## BeZnB [F-43m]
DFT-r2SCAN results
formation energy: 0.26 eV atom⁻¹

## TiPt6Pd [P4/mmm], ε_biax = -1% in the (001) plane
DFT-HSE06 results
calculated Eg: 0.00 eV